Calculations on Br5 Ca4 P1 in #12 with r2SCAN+rVV10 yield an average Bader charge of Ca of 1.51 e, an average Bader charge of P of -2.03 e and an average Bader charge of Br of -0.80 e.
Calculations on Pb5Bi2Se8 in P-3m1 with r2SCAN+rVV10 yield an average Bader charge of Pb of 0.94 e, an average Bader charge of Bi of 1.11 e and an average Bader charge of Se of -0.87 e.
With r2SCAN+U, we obtain for Cu1 Np1 O6 Sr2 in #12 an average Bader charge of Sr of 1.64 e, an average Bader charge of Cu of 1.23 e, an average Bader charge of Np of 2.71 e and an average Bader charge of O of -1.20 e.
Calculations on Fe1 Ni2 V1 in #123 with DFT-r2SCAN yield an average Bader charge of V of 1.03 e, an average Bader charge of Fe of -0.01 e and an average Bader charge of Ni of -0.51 e.
Calculations on In4 Nb1 Ti5 in #123 with DFT-r2SCAN yield an average Bader charge of Ti of 0.88 e, an average Bader charge of Nb of -0.61 e and an average Bader charge of In of -0.95 e.
Calculations on Cu1 Ni1 in #129 with DFT-r2SCAN yield an average Bader charge of Ni of -0.01 e and an average Bader charge of Cu of 0.01 e.
Calculations on Ca1 In5 in #65 with DFT-r2SCAN yield an average Bader charge of Ca of 1.32 e and an average Bader charge of In of -0.26 e.
With DFT-r2SCAN, we obtain for Ba1 S16 Ti12 in #8 an average Bader charge of Ba of 1.62 e, an average Bader charge of Ti of 1.58 e and an average Bader charge of S of -1.29 e.
With DFT-r2SCAN, we obtain for In1 Mn1 Pt2 in #139 an average Bader charge of Pt of -0.89 e, an average Bader charge of Mn of 0.95 e and an average Bader charge of In of 0.83 e.
Calculations on Sn1 Ti3 in #139 with DFT-r2SCAN yield an average Bader charge of Ti of 0.56 e and an average Bader charge of Sn of -1.67 e.
With DFT-r2SCAN, we obtain for Ce1 O6 Sn1 Sr2 in #14 an average Bader charge of Sr of 1.62 e, an average Bader charge of Ce of 2.32 e, an average Bader charge of Sn of 2.53 e and an average Bader charge of O of -1.35 e.
Calculations on Cs3U2O6(PO4) in C2/c with DFT-r2SCAN yield an average Bader charge of Cs of 0.90 e, an average Bader charge of U of 3.02 e, an average Bader charge of P of 3.87 e and an average Bader charge of O of -1.26 e.